## triclinic Ba₄Bi₄O₁₁ in #2
r2SCAN results
enthalpy of formation: -1.98 eV atom⁻¹

## cubic CdNi₃O₄ in #223
r2SCAN results
enthalpy of formation: -1.04 eV atom⁻¹